Computed values

According to r2SCAN+U, orthorhombic AcFeO3 (#74) has a mean Bader charge (Fe) of 1.88 e, a mean Bader charge (Ac) of 2.28 e and a mean Bader charge (O) of -1.39 e.

According to r2SCAN, orthorhombic Y11Fe4Ga9 (#65) has a mean Bader charge (Y) of 1.43 e, a mean Bader charge (Fe) of -1.09 e and a mean Bader charge (Ga) of -1.26 e.